| Compound | System | Method | Remark | E_a from the adsorbed reactant [eV] |
|---|---|---|---|---|
| the reaction (CH3)2NNH2* → N(CH3)2* + NH2* on Rh(111) precovered with 1.9 acac per nm² | 1.57 nm² cell, acac: acetylacetonate | r²SCAN+rVV10//rev-vdW-DF2 | the same calculation in rev-vdW-DF2 missed its lab check on clean surfaces' barriers; the slab's lower magnetic state isn't used | 0.69 |
| HI* → H* + I* on I-precovered Mo(321) (6.3 I atoms/nm²) | in-plane cell area 1.11 nm² | optB88-vdW//rev-vdW-DF2 | the same calculation in rev-vdW-DF2 missed its lab check on clean surfaces' barriers; an adsorbed state may be short-lived | 0.10 |